Calculated properties

formula	case	theory	remark	q_Bader of the reacting O atom at the transition state [e]	q_Bader of the reacting Cl atom at the transition state [e]
amorphous SiO2 with 4.1 OH per 100 Å² of surface	reaction O-[C3H9Si]* + Si2Cl6 → O-Si(SiCl3)Cl2* + [C3H9Si]Cl at a full inhibitor layer of (dimethylamino)trimethylsilane (bound by SiMe3(NMe2) + H* → SiC3H9* + C2H7N; 2.8 per nm²), less one molecule per cell,, supercell area of 1.45 nm²	r²SCAN+rVV10	one patch of a glass that a learned potential made; the slab has a lower form	-1.64	-0.76